Computed values

Task: estimate the PBEsol result for the band of the symmetric Mo-N stretch of N bonded to two C and two Mo (mixed with the motion of the slab's own bonds; one mode per cell) at the reacting site before the step NMe2* → NMe* + CH3* (earlier: NMe2 is adsorbed alone) on pristine Mo(110) (1.1 nm² supercell).
Answer: average length of the stretching bonds 2.185 Å

Task: estimate the HISS result for an O vacancy near the interface of amorphous Al2O3 on monolayer WSe2 (3.8 Å into the amorphous Al2O3 from interface 2, at a site bonded to 3 Al) (remark: one site in one model; a nearby site is lower; a lower state of another sort isn't counted; not converged with the cell's size; a lower structure may be missing; the same calculation in HSE06 missed its lab check).
Answer: effective Hubbard correlation energy U of the defect at charge +1 -0.72 eV

Task: estimate the rev-vdW-DF2 result for a cluster of 2 Rh atoms on the bare InP(110) surface (lowest-energy configuration found, surface reaction allowed) (remark: the same calculation in r2SCAN+rVV10 missed its lab check; an atom lies within the surface; it reacts with the surface, and a lower structure may well be missing).
Answer: E$_b$ = [n E$_{adatom}$/slab − E$_{cluster}$/slab − (n − 1) E$_{slab}$]/n 0.46 eV

Q: What does harmonic transition-state theory on RPBE//rev-vdW-DF2 give for the reaction of 1,3-cyclohexadiene (chd*) to cyclo[CH$_2$CHCHCHCHCH]* + H* on CO-covered Ru(0001) with 7.9 CO per nm² (1.02 nm² cell, chd: 1,3-cyclohexadiene) (remark: any barrier to entering the layer is left out; may be too fast, as any rise to the separated fragments isn't counted)?
A: The decadic logarithm of the reactive sticking coefficient at 300 °C in the absence of blocking by the layer is -18.8.

Q: What does r2SCAN+rVV10 give for the band of the bend of OH bonded to In (mixed with the torsion of OH bonded to Si; the lower in wavenumber of 2 such; one mode per cell) at the reacting site after the step In-O-H* + HfCl4 → In-O-HfCl3* + HCl (earlier: InMe3 binds at O-H and loses Me as CH4, then H2O replaces the grafted group's Me with OH, releasing CH4 (twice)) on alpha-cristobalite SiO$_2$ (101) surface carrying 4.9 × 10¹⁴ single silanols/cm² (1.6 nm² supercell) (remark: the product may have lower forms)?
A: The weight of the assigned motion in the band is 49 %.

Q: What does ωB97M-V/SMD//B3LYP-D4 with no outer waters give for aqueous [WO2(C2H4O2)(OH)(H2O)]⁻ (distorted octahedral, singlet, ligand bound by 2 alcohol O; ligand, in any protonation state: ethylene glycol)?
A: The highest occupied orbital eigenvalue ε$_H$ is -9.520 eV, the LUMO energy level (E$_{LUMO}$, potentially a diffuse state) is 0.933 eV, the continuum-model energy of solvation is -318.6 kJ mol⁻¹ and the dipole moment (origin at the center of mass) is 9.71 D.

Q: What does r2SCAN give for O-vacancy defect near the interface of an amorphous ZrO$_2$ film on amorphous Al$_2$O$_3$ (0.9 Å into the amorphous Al2O3 from interface 1, total charge +2, reaction: H in the O vacancy + H on a nearby anion → the vacancy + H2) (remark: one path at one site in one model; the products have a lower arrangement; not checked against measurements)?
A: The activation energy of the reverse reaction is 0.63 eV and the energy of reaction (final minus initial state) is 0.18 eV.

Task: estimate the r2SCAN result for Co substituting for Al at the Σ5 (210)[001] symmetric tilt grain boundary in RuAl with the CsCl structure (most stable solute configuration, Γ = 1/1.19 atoms/nm²).
Answer: closest Co-Ru separation at the solute atom 2.54 Å, closest Co-Al separation at the solute atom 2.74 Å, Bader charge on the Co solute atom 0.29 e, m$_{Hirshfeld}$ of the Co solute 2.06 μB and cobalt solute atomic volume from Voronoi analysis 14.1 Å^3